Computed values

- Nb3GeN (Cmcm, no. 63): DFT-r2SCAN mean atomic volume 14.5 Å³ per atom
- cubic CaZrF6 (Fm-3m): DFT-r2SCAN mean atomic volume 19.4 Å³ per atom